First-principles data

* Y2PdMn3In4 (P-4m2): GGA-PBEsol heat of formation -0.04 eV per atom
* C9H6FeO8 (P-1, no. 2), at 0.5 GPa: PET-MAD-S 1.6+D3(BJ) (machine-learned potential) minimum optical phonon frequency ω_min at the Γ point (imaginary modes negative) 43.19 cm⁻¹
* SrPtNi4 (P-6m2): PBEsol+DMFT theoretical bandgap 0.00 eV
* TaPb2 (Fddd, no. 70): r²SCAN cell volume per atom 24.2 A^3/atom
* ordered AlSe0.2S0.8 (Immm, no. 71): GGA-PBEsol bulk elastic modulus 74 GPa
* Nb8Tl (I4/mmm, no. 139): GGA-PBEsol minimum optical phonon frequency ω_min at the Γ point (imaginary modes negative) 78.54 cm⁻¹
* ordered Ta0.5Nb0.5S2 (Cm, no. 8): rev-vdW-DF2 cell volume per atom 19.2 A^3/atom
* FeNi2Pd2Cu3 (P4mm): PET-OMat-S (machine-learned potential) bulk elastic modulus 159 GPa